r2SCAN gives a Pt interstitial (Pt_i) in cubic scandium(III) oxide in Ia-3 a nearest-neighbor Pt-O distance (charge state +4) of 2.03 Å, a nearest-neighbor Pt-O distance (charge state +2) of 2.00 Å and a nearest-neighbor Pt-O distance (charge state 0) of 2.00 Å.